We ran MACE-MPA-0 (machine-learned potential) on Sc$_{3}$Se$_{2}$S$_{2}$ in C2/m, no. 12 and found that its shear modulus (Hill average) is 31.78 GPa, its Young's modulus (Hill average) is 80.17 GPa, its Poisson's ratio (Hill average) is 0.262, its longitudinal speed of sound in a polycrystal is 5.106 km/s, its transverse speed of sound in a polycrystal is 2.902 km/s and its elastic Debye temperature is 340.5 K.

When Mg$_{3}$Zn$_{3}$Se$_{2}$Te$_{4}$ in P3m1, no. 156 is calculated with PBEsol, the shear modulus (Hill average) is 17.37 GPa, the Young's modulus (Hill average) is 46.30 GPa, the elastic constant C11 is 73.10 GPa, the elastic constant C12 is 36.58 GPa and the elastic constant C13 is 29.25 GPa.

Experimentally, BaO (Fm-3m) has a shear modulus of 36.79 GPa (rock salt, 296 K, adiabatic, Hill average of single-crystal constants, ultrasonic pulse), a C11 of 126 GPa, a C12 of 50.03 GPa (rock salt, 298 K) and a C44 of 35.5 GPa (single crystal, 293 K, ultrasonic). We ran r2SCAN on rock-salt BaO in Fm$\bar{3}$m, no. 225 and found that its shear modulus (Hill average) is 37.40 GPa, its Young's modulus (Hill average) is 96.43 GPa, its elastic constant C11 is 132.5 GPa, its elastic constant C12 is 48.10 GPa and its elastic constant C44 is 34.52 GPa.

When HfZrNbN$_{3}$ in P3m1, no. 156 is calculated with PET-OMat-S (machine-learned potential), the shear modulus (Hill average) is 121.3 GPa, the Young's modulus (Hill average) is 314.0 GPa, the elastic constant C11 is 401.8 GPa, the elastic constant C12 is 156.8 GPa, the elastic constant C13 is 203.4 GPa and the elastic constant C33 is 364.0 GPa.

We ran MACE-MPA-0 (machine-learned potential) on Sr$_{2}$Ni$_{3}$O$_{5}$ in Immm, no. 71 and found that its shear modulus (Hill average) is 56.70 GPa, its Young's modulus (Hill average) is 141.3 GPa, its Poisson's ratio (Hill average) is 0.246, its longitudinal speed of sound in a polycrystal is 5.501 km/s, its transverse speed of sound in a polycrystal is 3.192 km/s and its elastic Debye temperature is 450.0 K.

When ordered Hf$_{0.5}$Ti$_{0.5}$NbSi$_{4}$ in P2, no. 3 is calculated with SevenNet-0 (machine-learned potential), the shear modulus (Hill average) is 57.02 GPa, the Young's modulus (Hill average) is 151.7 GPa, the Poisson's ratio (Hill average) is 0.330, the longitudinal speed of sound in a polycrystal is 6.204 km/s, the transverse speed of sound in a polycrystal is 3.125 km/s and the elastic Debye temperature is 422.2 K.

We ran rVV10 on C$_{34}$H$_{24}$O$_{2}$ in C2/c, no. 15 and found that its shear modulus (Hill average) is 4.98 GPa, its Young's modulus (Hill average) is 13.13 GPa and its Poisson's ratio (Hill average) is 0.318.

We ran PBEsol on RbLiTeBr$_{4}$Cl$_{2}$ in C2, no. 5 and found that its shear modulus (Hill average) is 4.62 GPa, its Young's modulus (Hill average) is 12.29 GPa, its Poisson's ratio (Hill average) is 0.331, its longitudinal speed of sound in a polycrystal is 2.333 km/s and its transverse speed of sound in a polycrystal is 1.174 km/s.

We ran MACE-MPA-0 (machine-learned potential) on Cu$_{3}$BiSe$_{4}$ in P$\bar{4}$3m, no. 215 and found that its shear modulus (Hill average) is 11.11 GPa, its Young's modulus (Hill average) is 31.02 GPa, its elastic constant C11 is 60.85 GPa, its elastic constant C12 is 43.84 GPa, its elastic constant C44 is 13.29 GPa and its Poisson's ratio (Hill average) is 0.396.

We ran EAM (force field) on Ti$_{2}$Al$_{5}$ in R$\bar{3}$m, no. 166 and found that its shear modulus (Hill average) is 21.94 GPa, its Young's modulus (Hill average) is 59.64 GPa, its elastic constant C11 is 104.8 GPa, its elastic constant C12 is 58.54 GPa, its elastic constant C13 is 49.48 GPa and its elastic constant C33 is 109.2 GPa.

We ran MACE-MPA-0 (machine-learned potential) on Pd$_{5}$PtC$_{2}$ in C2, no. 5 and found that its shear modulus (Hill average) is 33.33 GPa, its Young's modulus (Hill average) is 93.01 GPa, its Poisson's ratio (Hill average) is 0.395, its longitudinal speed of sound in a polycrystal is 4.101 km/s, its transverse speed of sound in a polycrystal is 1.706 km/s and its elastic Debye temperature is 240.6 K.

We ran MEAM (force field) on Nb$_{8}$Fe in Fmmm, no. 69 and found that its shear modulus (Hill average) is 36.41 GPa, its Young's modulus (Hill average) is 102.1 GPa, its Poisson's ratio (Hill average) is 0.402, its longitudinal speed of sound in a polycrystal is 5.080 km/s, its transverse speed of sound in a polycrystal is 2.060 km/s and its elastic Debye temperature is 269.1 K.

When Ga4As3Sb in P-43m is calculated with PET-OMAD-S (machine-learned potential), the shear modulus (Hill average) is 35.43 GPa, the Young's modulus (Hill average) is 88.81 GPa, the elastic constant C11 is 92.02 GPa, the elastic constant C12 is 44.03 GPa, the elastic constant C44 is 46.00 GPa and the Poisson's ratio (Hill average) is 0.253.

We ran Stillinger-Weber (force field) on ordered Hg$_{0.8}$Zn$_{0.2}$Se$_{0.4}$Te$_{0.6}$ in R3m, no. 160 and found that its shear modulus (Hill average) is 16.56 GPa, its Young's modulus (Hill average) is 44.54 GPa, its elastic constant C11 is 69.62 GPa, its elastic constant C12 is 36.57 GPa, its elastic constant C13 is 35.25 GPa and its elastic constant C33 is 79.02 GPa.

When ordered NaAl$_{0.25}$Ga$_{0.75}$O$_{2}$ in P1, no. 1 is calculated with MACE-MPA-0 (machine-learned potential), the shear modulus (Hill average) is 36.15 GPa, the Young's modulus (Hill average) is 93.38 GPa, the Poisson's ratio (Hill average) is 0.292, the longitudinal speed of sound in a polycrystal is 5.927 km/s, the transverse speed of sound in a polycrystal is 3.215 km/s and the elastic Debye temperature is 448.1 K.

When LaIrBiO$_{6}$ in P$\bar{3}$1c, no. 163 is calculated with SevenNet-l3i5 (machine-learned potential), the shear modulus (Hill average) is 33.29 GPa, the Young's modulus (Hill average) is 89.42 GPa, the elastic constant C11 is 136.5 GPa, the elastic constant C12 is 54.94 GPa, the elastic constant C13 is 88.99 GPa and the elastic constant C33 is 120.9 GPa.

When BaSr$_{2}$SnO in P4/mmm, no. 123 is calculated with PBEsol, the shear modulus (Hill average) is 33.41 GPa, the Young's modulus (Hill average) is 80.66 GPa, the elastic constant C11 is 83.98 GPa, the elastic constant C12 is 31.13 GPa, the elastic constant C13 is 22.04 GPa and the elastic constant C33 is 94.58 GPa.

When BeCu$_{3}$O$_{4}$ in P$\bar{4}$3m, no. 215 is calculated with PBEsol (remark: doubtful: the cell is unstable against strain in DFT), the shear modulus (Hill average) is 34.59 GPa, the Young's modulus (Hill average) is 97.22 GPa, the elastic constant C11 is 225.1 GPa, the elastic constant C12 is 143.5 GPa, the elastic constant C44 is 30.99 GPa and the Poisson's ratio (Hill average) is 0.405.

When CuFe5Se8 in F-43m is calculated with PET-OMat-S (machine-learned potential), the shear modulus (Hill average) is 3.33 GPa, the Young's modulus (Hill average) is 9.81 GPa, the elastic constant C11 is 80.23 GPa, the elastic constant C12 is 53.54 GPa, the elastic constant C44 is 0.59 GPa and the Poisson's ratio (Hill average) is 0.474.

We ran PBEsol on Ba3SiO in Pm-3m and found that its shear modulus (Hill average) is 27.95 GPa, its Young's modulus (Hill average) is 68.95 GPa, its elastic constant C11 is 88.39 GPa, its elastic constant C12 is 20.44 GPa, its elastic constant C44 is 24.53 GPa and its Poisson's ratio (Hill average) is 0.233.

We ran MACE-MPA-0 (machine-learned potential) on Hf$_{2}$Ni$_{2}$Zn$_{3}$ in C2/m, no. 12 and found that its shear modulus (Hill average) is 55.93 GPa, its Young's modulus (Hill average) is 146.6 GPa, its Poisson's ratio (Hill average) is 0.310, its longitudinal speed of sound in a polycrystal is 4.416 km/s, its transverse speed of sound in a polycrystal is 2.315 km/s and its elastic Debye temperature is 310.9 K.

We ran PET-OMat-S (machine-learned potential) on YCoAlGa in Cmc2$_{1}$, no. 36 and found that its shear modulus (Hill average) is 38.99 GPa, its Young's modulus (Hill average) is 101.8 GPa, its Poisson's ratio (Hill average) is 0.306, its longitudinal speed of sound in a polycrystal is 4.908 km/s, its transverse speed of sound in a polycrystal is 2.596 km/s and its elastic Debye temperature is 332.5 K.

As measured, TiC (cubic, Fm-3m) has a shear modulus of 182 GPa (293 K, polycrystal average from single-crystal data). As measured, TiC (face centered cubic, Fm-3m) has a Poisson's ratio of 0.19. As measured, TiC (fcc, Fm-3m) has a Young's modulus of 470 GPa. We ran GFN1-xTB (tight binding) on TiC in P$\bar{6}$m2, no. 187 (remark: doubtful: the cell is unstable against strain in DFT) and found that its shear modulus (Hill average) is 76.59 GPa, its Young's modulus (Hill average) is 205.2 GPa and its Poisson's ratio (Hill average) is 0.339.

When La2YIn3Se6 in C2/m is calculated with SevenNet-0 (machine-learned potential), the shear modulus (Hill average) is 14.55 GPa, the Young's modulus (Hill average) is 37.87 GPa, the Poisson's ratio (Hill average) is 0.301, the longitudinal speed of sound in a polycrystal is 3.096 km/s, the transverse speed of sound in a polycrystal is 1.651 km/s and the elastic Debye temperature is 175.3 K.

We ran PBEsol on Mg$_{2}$NiCd in Fm$\bar{3}$m, no. 225 (on the lattice of Mg2NiCu) (remark: doubtful) and found that its shear modulus (Hill average) is 38.76 GPa, its Young's modulus (Hill average) is 106.3 GPa and its Poisson's ratio (Hill average) is 0.371.

We ran PET-OMat-S (machine-learned potential) on Sr2Mn4PbSi3 in Amm2 and found that its shear modulus (Hill average) is 36.25 GPa, its Young's modulus (Hill average) is 85.74 GPa, its Poisson's ratio (Hill average) is 0.183, its longitudinal speed of sound in a polycrystal is 3.996 km/s, its transverse speed of sound in a polycrystal is 2.490 km/s and its elastic Debye temperature is 303.5 K.

When PdS2Br6 in P-1 (on the lattice of PdSe2Br6) is calculated with r2SCAN+D3(BJ), the shear modulus (Hill average) is 3.89 GPa, the Young's modulus (Hill average) is 9.99 GPa and the Poisson's ratio (Hill average) is 0.284.

We ran SevenNet-0 (machine-learned potential) on CsLaOTe in R3m, no. 160 and found that its shear modulus (Hill average) is 12.57 GPa, its Young's modulus (Hill average) is 33.37 GPa, its elastic constant C11 is 52.49 GPa, its elastic constant C12 is 30.92 GPa, its elastic constant C13 is 16.93 GPa and its elastic constant C33 is 55.39 GPa.

We ran PBEsol on Ga3NP2 in P3m1 and found that its shear modulus (Hill average) is 52.49 GPa, its Young's modulus (Hill average) is 133.8 GPa, its elastic constant C11 is 166.5 GPa, its elastic constant C12 is 65.70 GPa, its elastic constant C13 is 53.21 GPa and its elastic constant C33 is 215.8 GPa.

When MgHgPb2P4 in I-4 is calculated with PET-OMAD-S (machine-learned potential), the shear modulus (Hill average) is 20.91 GPa, the Young's modulus (Hill average) is 55.55 GPa, the elastic constant C11 is 69.75 GPa, the elastic constant C12 is 45.86 GPa, the elastic constant C13 is 45.30 GPa and the elastic constant C33 is 73.14 GPa.

We ran PET-OMat-S (machine-learned potential) on ordered BeHgSe$_{1.5}$Te$_{0.5}$ in Cm, no. 8 and found that its shear modulus (Hill average) is 14.50 GPa, its Young's modulus (Hill average) is 39.52 GPa, its Poisson's ratio (Hill average) is 0.362, its longitudinal speed of sound in a polycrystal is 3.200 km/s, its transverse speed of sound in a polycrystal is 1.486 km/s and its elastic Debye temperature is 170.9 K.

When Ba$_{5}$As$_{2}$OTe in P4/mmm, no. 123 is calculated with MACE-MPA-0 (machine-learned potential), the shear modulus (Hill average) is 19.09 GPa, the Young's modulus (Hill average) is 48.50 GPa, the elastic constant C11 is 73.92 GPa, the elastic constant C12 is 16.62 GPa, the elastic constant C13 is 17.53 GPa and the elastic constant C33 is 66.35 GPa.